First-principles data

Formula & Symmetry & System & Method & Remark & Result \\
\hline
CuNiV2O7 & C2 & - & PBE+U & - & largest on-site spin moment 1.790 μB \\
Nb$_2$RuIrO$_8$ & Imm2 & - & r2SCAN+SOC & - & largest on-site spin moment 0.714 μB; maximum absolute local orbital moment 0.048 μB \\
Fe$_2$I$_5$Br & Cm & at the lattice parameters of Ir$_2$I$_5$Br & r2SCAN+rVV10 & - & largest on-site spin moment 3.844 μB \\
DyGaH4F2 & I4/mmm & - & EV93 & - & largest on-site spin moment 4.752 μB \\
K$_2$LiCrH$_6$ & P$\bar{3}$m1 & - & LDA & - & largest on-site spin moment 2.803 μB \\
HfCrRuAl & F$\bar{4}$3m & (111) in-plane biaxial strain of +0.8% & PBEsol & - & largest on-site spin moment 2.769 μB; E$_{strained}$ − E$_{unstrained}$ 2.116 meV per atom; direction-averaged in-plane stress σ$_{ip}$ (positive for tension) 2.889 GPa \\
CrSCl & Pmmn & +0.5% biaxial strain in the (001) plane & LDA & - & largest on-site spin moment 2.717 μB; magnetocrystalline anisotropy energy (positive for an easy axis) -0.010 meV per atom; K$_u$ -0.082 MJ/m³; orbital contribution to the magnetic moment of the most magnetic element -0.030 μB \\
Cu$_4$CoSi$_2$S$_7$ & C2 & - & PBEsol+SOC & not the ground state & largest on-site spin moment 2.120 μB; maximum absolute local orbital moment 0.176 μB \\